r2SCAN run on Sr2Mg4Sn3Bi (space group P-4m2) finished: Sr 4d partial density of states at the Fermi level per eV per Sr atom = 0.045, Sn 5s partial density of states at the Fermi level per eV per Sn atom = 0.012, Sn 5p partial density of states at the Fermi level per eV per Sn atom = 0.19, Bi 6s partial density of states at the Fermi level per eV per Bi atom = 0.035, Bi 6p partial density of states at the Fermi level per eV per Bi atom = 0.22